Within DFT-PBEsol, Ni2PdPt3Fe6 [P4/mmm, #123] (remark: without LO-TO splitting) is found to have a highest optical phonon frequency at Γ of 281 1/cm.
BaSrPb [P4/nmm] was studied in DFT-PBEsol (remark: without LO-TO splitting), where its highest optical phonon frequency at Γ equals 131 1/cm.
Within MACE-MPA-0+D3(BJ) (machine-learned potential), C3H5AuClN [P21/m, #11] (remark: doubtful: it relaxed to a cell whose proportions differ from the given one's by over 8%; without LO-TO splitting) is found to have a highest optical phonon frequency at Γ of 3080 1/cm.
Within DFT-HSE06, CuYC [P42/mmc, #131] (remark: without LO-TO splitting) is found to have a highest optical phonon frequency at Γ of 705 1/cm.
Within DFT-PBEsol, Ga5FeY3 [P-62m, #189] (remark: without LO-TO splitting) is found to have a highest optical phonon frequency at Γ of 206 1/cm.
Within SevenNet-0 (machine-learned potential), SnLa2BaO6 [P4/mmm, #123] (remark: without LO-TO splitting) is found to have a highest optical phonon frequency at Γ of 489 1/cm.
Within SevenNet-l3i5 (machine-learned potential), In2AuNi5 [I4/mmm, #139] (remark: without LO-TO splitting) is found to have a highest optical phonon frequency at Γ of 239 1/cm.
CoMn5Si6 [Immm, #71] was studied in DFT-PBEsol (remark: not the ground state; without LO-TO splitting), where its highest optical phonon frequency at Γ equals 477 1/cm.